Simulation summary

| Crystal | Symmetry | Case | Method | Remark | Result |
|---|---|---|---|---|---|
| Sr3NaSiS3 | #2 | - | r2SCAN meta-GGA | - | formation energy -1.82 eV per atom |
| AlAsO3 | R-3 | - | HSE06 hybrid DFT | - | calculated band gap 5.53 eV |
| IrBa2O4 | #5 | - | r2SCAN meta-GGA | - | volume 16.1 Å³ per atom |
| In4Zr9C6 (0001) surface | #166 | - | RPBE | - | adsorption energy of CO by RPBE 0.19 eV |
| TaBa6KSi6F42 | #148 | - | r2SCAN meta-GGA | - | density 4.51 g/cm³; energy above competing phases 10 meV/atom; cohesive energy 5.32 eV/atom |
| Rh3FeBaAs3 | #67 | - | r2SCAN meta-GGA | - | volume 19.0 Å³ per atom |
| Pd2BiTe3 | #8 | - | vdW-DF-cx | - | density 9.01 g/cm³; energy above competing phases 14 meV/atom; states at Fermi level 0.39 per eV per atom |
| LuLa4ON4 (001) surface | #12 | - | r²SCAN+rVV10 | - | work function 2.65 eV |
| MoIn31Sn16SbTe15 | P1 | - | r²SCAN+rVV10 | - | volume 35.6 Å³ per atom |
| AlZn | #187 | - | r2SCAN meta-GGA | - | volume 15.5 Å³ per atom |
| Be2Si2C3 | #119 | - | r2SCAN meta-GGA | - | electrons' distance to the next band at their edge 2.52 eV; holes' least distance to the next band, among the states near their edge 0.00 eV; hole mass in the lightest direction 0.48 mₑ; hole mass in the heaviest direction 0.69 mₑ; distance from the holes' edge to the other spin's 0.00 eV; holes' distance to the next band at their edge 1.00 eV |
| Mo15PtMg8O56 | #1 | - | HSE06 hybrid DFT | - | density 3.43 g/cm³ |
| Ca3PdSnO6 | C2/c | - | r²SCAN+rVV10 | - | volume 13.2 Å³ per atom |
| TbSbTe | #129 | H in an interstitial position | r²SCAN+rVV10 | in a cell of 12 atoms, sensitive to the k-mesh | binding energy of one added H atom -0.85 eV |
| L10 CoNi | P4/mmm | (201) surface | r2SCAN meta-GGA | - | surface energy 2.52 J/m² |
| Sc16Zn7RaO32 | #8 | - | r²SCANh | - | formation energy -3.19 eV per atom |